We ran HSEsol on tetragonal ScTiZr$_6$Cu$_4$ (I4mm, tetragonal) ((001) biaxial strain, ε = +2.4%) and found that its electronic DOS in a window of about ±0.4 eV centered on the Fermi energy is 0.493 states/eV per atom, its energy difference ΔE with respect to the unstrained lattice is 9.951 meV atom⁻¹ and its mean in-plane normal stress in the tension-positive convention is 3.582 GPa.
We ran DFT-PBEsol on orthorhombic TiNbWAg (Pmmm, orthorhombic) and found that its lowest ω$_{opt}$(Γ) (< 0 if imaginary) is 101.2 cm^-1.
We ran evGW0@r²SCAN on SrCaAl2Si2O8F2 (C2) (-2.25% biaxial strain in the (010) plane, other dimensions held) and found that its calculated band gap E$_g$ is 8.75 eV.
When Se2I2BrCl (P1) is calculated with DFT (LDA) (remark: doubtful: it includes the strain energy of another functional's geometry), the ΔH$_{mix}$ relative to SeICl (P1) and SeIBr (P1) is -1.581 meV atom⁻¹.
We ran optB88-vdW on tetragonal MoNb$_2$W$_3$ (P4/mmm, tetragonal) and found that its electronic DOS in a window of about ±0.4 eV centered on the Fermi energy is 0.522 states/eV per atom.
When monoclinic BaBiO$_3$ (C2/m, monoclinic) ((001) biaxial strain, ε = +1%) is calculated with DFT-r2SCAN, the energy difference ΔE with respect to the unstrained lattice is 1.924 meV atom⁻¹ and the mean in-plane normal stress in the tension-positive convention is 1.815 GPa.
We ran DFT-HSE06 on tetragonal V$_3$Mo$_5$ (P4/mmm, tetragonal) (remark: without LO-TO splitting) and found that its maximum zone-center phonon frequency (no LO-TO splitting) is 324 cm^-1.
We ran DFT-r2SCAN on TiNi5P (P4/mmm) and found that its mass per unit volume is 7.646 g/cm^3, its average nearest-neighbor distance ⟨d$_{NN}$⟩ is 2.320 Å, its cell parameter a is 3.598 Å, its unit-cell edge length c is 6.247 Å and its first-shell ⟨d⟩ at the Ni site is 2.420 Å.
When rhombohedral MgHgZn$_2$S$_4$ (R3m, rhombohedral) ((0001) biaxial strain, ε = +2.4%) is calculated with DFT-PBEsol, the lowest ω$_{opt}$(Γ) (< 0 if imaginary) is 31.49 cm^-1.
We ran DFT-PBEsol on cubic Mg$_4$Te$_3$O (P$\bar{4}$3m, cubic) and found that its mean atomic volume is 26.0 Å^3/atom.
We ran PET-OMat-S (machine-learned potential) on cubic Zr$_2$PdAu (Fm$\bar{3}$m, cubic) and found that its E$_f$ is -0.53 eV/atom.
We ran DFT-HSE06 on tetragonal Cs$_3$Ag$_2$Cl$_2$Br$_3$ (I4/mmm, tetragonal) (+1% strain applied along the [110] axis) and found that its calculated E$_g$ (direct) is 3.893 eV.
When NiAs-type ScTe ((11$\bar{2}$0) biaxial strain, ε = -1%) is calculated with MACE-MPA-0 (machine-learned potential) (remark: without LO-TO splitting), the maximum zone-center phonon frequency (no LO-TO splitting) is 191 cm^-1.
We ran r²SCAN+D3(BJ) on trigonal TaSnSSe$_3$ (P3m1, trigonal) ([11$\bar{2}$0], [1$\bar{1}$00] shear strain component = +4.5%) (remark: without LO-TO splitting) and found that its maximum zone-center phonon frequency (no LO-TO splitting) is 328 cm^-1.
When orthorhombic PbTi$_2$SnO$_6$ (Amm2, orthorhombic) ((001) biaxial strain, ε = +3.6%) is calculated with DD-PBE0, the calculated band gap E$_g$ is 2.21 eV.
We ran DFT-r2SCAN on tetragonal SrGa$_2$B$_2$N (I4/mmm, tetragonal) and found that its electronic DOS in a window of about ±0.2 eV centered on the Fermi energy is 0.190 states/eV per atom, its Drude plasma energy ħω_p averaged over directions is 5.705 eV, its intraband plasma frequency ω$_p$ (E ∥ ab) is 5.677 eV, its c-axis Drude plasma frequency is 5.761 eV, its ρ × λ (directional average) is 14.56 10⁻¹⁶ Ω m² and its basal-plane ρλ is 15.57 10⁻¹⁶ Ω m².
When tetragonal TaNi (P4/nmm, tetragonal) ((001) biaxial strain, ε = -0.75%) is calculated with DFT-r2SCAN, the electronic DOS in a window of about ±0.2 eV centered on the Fermi energy is 0.504 states/eV per atom, the average band velocity magnitude at E$_F$ is 4.822 10⁵ m/s, the energy difference ΔE with respect to the unstrained lattice is 1.569 meV atom⁻¹ and the mean in-plane normal stress in the tension-positive convention is -2.371 GPa.
We ran MVS on ScTiP2 (I41/amd) (on the lattice of ScHfP2) and found that its electronic DOS in a window of about ±0.2 eV centered on the Fermi energy is 0.472 states/eV per atom.
When rhombohedral YGaH$_6$ (R$\bar{3}$m, rhombohedral) is calculated with PET-MAD-S 1.6 (machine-learned potential), the bulk modulus is 52 GPa.
When Nb4CN (Cmmm) is calculated with DFT-r2SCAN, the electronic DOS in a window of about ±0.2 eV centered on the Fermi energy is 0.626 states/eV per atom.
We ran PET-MAD-S 1.6 (machine-learned potential) on NaLiSn2Cl6 (R3) and found that its mean atomic volume is 28.2 Å^3/atom.
When cubic LaH$_2$ ((110) biaxial strain, ε = +1%) is calculated with PET-OMat-S (machine-learned potential), the energy difference ΔE with respect to the unstrained lattice is 1.229 meV atom⁻¹ and the mean in-plane normal stress in the tension-positive convention is 1.264 GPa.
When Ga4AlN2P3 (R3m) is calculated with DFT-PBEsol, the mean atomic volume is 16.5 Å^3/atom.
We ran MS-B86bl on tetragonal Lu$_3$GaAlN$_5$ (I4mm, tetragonal) (constrained to the Sc$_3$GaAlN$_5$ lattice) and found that its electronic DOS in a window of about ±0.2 eV centered on the Fermi energy is 0.013 states/eV per atom.